First-principles data

We ran PBEsol ΔSCF on r²SCAN+rVV10 geometries on a Xe atom (no bond to the surface) of reacted XeF2 (split into Xe (with no bond to the surface) and 2 × F (on Hf)) on amorphous HfO2 with 6.7 F per nm² (coverage 0.84 per nm²) (remark: not checked against measurements; one small patch, and a learned potential made the glass; the surface is metastable, as it has a lower form; other products may be lower) and found that its core-level Xe 3d5/2 binding-energy shift (relative to Xe bonded to 2 F in gaseous XeF2) is -4.35 eV.